O$_{3}$Rb$_{3}$Tl [P2$_{1}$/c] was studied in the study of doping limits (r2SCAN, against HSE06's band edges), where its n-type pinning energy below the CBM equals -0.14 eV.
Within r2SCAN+rVV10, GeSc$_{2}$Se$_{4}$ [Fd$\bar{3}$m] is found to have a ΔH$_{f}$ of -1.39 eV per atom.
Measurements on GaITe (phase not stated) find a density of 4.75 g/cm³. Within r2SCAN+rVV10, GaITe [Pnma] is found to have a theoretical density of 5.15 g/cm3, an E$_{hull}$ (compound itself excluded from the hull) of -37 meV/atom and an energy of cohesion of 2.82 eV per atom.
Within r2SCAN+U, Fe$_{4}$O$_{9}$Ti$_{2}$ [P$\bar{1}$] is found to have a ΔH$_{f}$ of -2.28 eV per atom.
Within G0W0 from r2SCAN (with r2SCAN's spin-orbit coupling added), Lu2ZrO5 [Cmcm] is found to have a calculated E$_{g}$^dir (G0W0+SOC) of 6.30 eV and a calculated energy difference between the lowest direct and fundamental quasiparticle gaps (G₀W₀ including spin–orbit coupling) of 0.20 eV.
Hf$_{7}$N$_{8}$ [P$\bar{1}$] was studied in r²SCAN, where its elongation of the equilibrium morphology equals 1.01, its flatness of the minimum-surface-energy crystal shape equals 1.05, its Wulff area ratio A$_{hkl}$/A$_{total}$ for the dominant form equals 30.8 %, its Wulff-averaged surface energy equals 1.63 J/m2, its formation energy at a particle size of 5 nm equals -1.728 eV per atom and its Wulff shape sphericity Ψ equals 0.83.
Within r²SCAN, interstitial B in MgGa2GeN4 [I-42m] (remark: may include the filling of a band, with the framework broken) is found to have a B–host binding energy for a single guest atom of -4.72 eV.
Within r²SCAN, the (10$\bar{1}$) face of AsGeMo [C2/m] is found to have a work function of 4.69 eV.
Within HSE06, AsMg$_{7}$O$_{48}$Ta$_{16}$ [Fmmm] is found to have a theoretical density of 7.86 g/cm3 and an E$_{hull}$ (compound itself excluded from the hull) of 47 meV/atom.
The (001) surface of MgHg2Cd2Te5 [I-4m2] was studied in r2SCAN+rVV10, where its semi-local DFT electron affinity (EA) equals 4.49 eV and its ionization energy (IE) calculated with a semilocal XC functional equals 5.16 eV.
Within PBE0, a neutral O vacancy in Ba2HfO4 [I4/mmm] (O-rich) is found to have a defect formation enthalpy ΔH$_{f}$ of 6.35 eV.
Within r2SCAN+rVV10, Hf2SiAsTe2 [P-4m2] is found to have a ΔH$_{f}$ of -0.85 eV per atom.
Within r²SCAN, a neutral oxygen vacancy in Ba$_{2}$O$_{9}$Ta$_{5}$ [P4/mmm] (O-rich chemical potentials) is found to have a defect formation enthalpy ΔH$_{f}$ of 6.30 eV.
HfN$_{4}$Y$_{3}$ [Cmmm] was studied in r²SCAN, where its shear modulus equals 147 GPa and its elastic modulus (E) equals 353 GPa.
Within vdW-DF-cx, the (001) face of Ta$_{2}$Te [P4/nmm] is found to have a surface energy of 0.28 J/m2.
As measured, CuZn (Pm-3m) has a density of 8.32 g/cm³ (zhanghengite, calculated from X-ray cell). B2 CuZn was studied in r²SCAN, where its theoretical density equals 8.61 g/cm3, its E$_{hull}$ (compound itself excluded from the hull) equals 2 meV/atom, its energy of cohesion equals 2.78 eV per atom and its Fermi-level density of states equals 0.23 per eV per atom.
Ni3Cu [I4/mmm] was studied in r²SCAN, where its shear modulus equals 88 GPa and its elastic modulus (E) equals 232 GPa.
CrGeRh [P$\bar{6}$2m] was studied in r²SCAN, where its bulk modulus B equals 161 GPa.
Lu$_{2}$O$_{5}$Ti [Ama2] was studied in HSE06, where its V/N equals 14.0 Å3/atom.
Within r2SCANh, N$_{48}$PrTa$_{24}$Y$_{7}$ [Cm] is found to have a theoretical density of 10.56 g/cm3 and an E$_{hull}$ (compound itself excluded from the hull) of 60 meV/atom.
Within r²SCAN, the (114) surface of Ta3Pd7Au2 [I4/mmm] is found to have a surface energy of 2.04 J/m2.
Within r²SCAN, PdSn$_{3}$Y$_{3}$ [C2/m] is found to have a ΔH$_{f}$ of -0.90 eV per atom.
Cd$_{5}$OS$_{4}$ [I$\bar{4}$m2] was studied in r²SCAN, where its ΔH$_{f}$ equals -0.85 eV per atom.
Within r²SCAN, GaY$_{3}$ [Pm$\bar{3}$m] is found to have a bulk modulus B of 49 GPa.